Computed values

HfZr₂Li₃ (space group I4/mmm, no. 139) | PET-OMAD-S (machine-learned potential) | elastic constant C11: 105.9 GPa | elastic constant C12: 19.39 GPa | elastic constant C13: 63.62 GPa | elastic constant C33: 61.00 GPa | elastic constant C44: 43.67 GPa
NbAuIn (space group P6₃/mmc, no. 194) | DFT-PBEsol | density of states within about 0.2 eV of the Fermi level: 0.979 states/eV per atom | shear modulus (Hill average): 49.74 GPa | Young's modulus (Hill average): 134.9 GPa | elastic constant C11: 230.9 GPa | elastic constant C12: 151.0 GPa | elastic constant C13: 109.7 GPa
PdPt₃GeSi₃ (space group R3m, no. 160) | DFT-PBEsol | density of states within about 0.2 eV of the Fermi level: 0.203 states/eV per atom
In₂Ga₅PSb₆ (space group R3m, no. 160), +3.6% [0001] uniaxial strain | DFT (r2SCAN) | mean transverse strain: -0.670 %
Rh₅PtNi₄ (space group P3m1, no. 156), -1.2% [0001] uniaxial strain | SevenNet-0 (machine-learned potential) | volume: 13 Å³/atom
In2Ga2S3Te (space group Pm) | DFT-PBEsol | formation energy: -0.4 eV/atom
CoNiAl12 (space group P-1), -1.2% uniaxial strain along [001] | hybrid DFT (HSE06) | calculated band gap: 0.0 eV
HfInTe₂ (space group R3̄m, no. 166) | PET-OMat-S (machine-learned potential) | lowest optical phonon at the zone centre (negative if imaginary): 12.04 cm⁻¹
CsZnP (space group P6̄m2, no. 187), [11̄00] axis strained by -2.4%, remaining dimensions unchanged | vdW-DF2 | calculated band gap: 0.5 eV
BaBi₂O₆ (space group P3̄1m, no. 162), external pressure of 7.5 GPa | DFT-PBEsol | electron effective mass: 0.43 m_e
K3TaSeTe3 (space group R3m), -1% uniaxial strain along [0001] | DFT (r2SCAN) | hole mass (harmonic mean over directions): 0.711 m_e
Al4N3P (space group Cm) | MACE-MPA-0 (machine-learned potential) | volume: 13 Å³/atom